crystal	symmetry	case	functional	remark	result
Ge9Si7	P3m1	Sb substituting for Ge (site 6 of 9), 1 in 27	DFT (r2SCAN)	-	lattice parameter along the a axis 3.943 Å; lattice parameter c 25.83 Å; average bond length at the dopant site (4 nearest neighbors) 2.600 Å; ΔV_atom/V_atom 1.174 %
hexagonal ZrP	P6₃/mmc, #194	substitutional B on the P site (site 1 of 2), site fraction 1/16	DFT-PBEsol	-	substitutional energy 1.78 eV
(001)-oriented NbCrTe₅ surface	P2₁/m, #11	film 20.1 angstroms in thickness	PBEsol+DMFT	-	largest local d moment surviving at long times in the paramagnet 3.503 μB; largest unscreened (instantaneous) d-shell local moment 3.701 μB
CsH	P6̄m2, #187	neutral Li in an interstitial position, Cs-rich limit, 36-atom supercell	hybrid DFT (HSE06)	doubtful: it includes the strain energy of another functional's geometry	E_f 1.30 eV